Simulation summary

We ran HSE06 on an isolated sheet of Sb6SSe2Te6 and found that its theoretical Eg (direct) is 1.196 eV.